Calculations on tetragonal cadmium fluoride [P4$_2$/mnm, #136] (type: fluorite) with the RPA on a second structure type (on r2SCAN's orbitals) yield a ΔE$_{RPA}$ of the fluorite-type structure relative to this phase of -38 meV atom⁻¹ and an absolute RPA energy difference with respect to the fluorite structure of 38 meV atom⁻¹.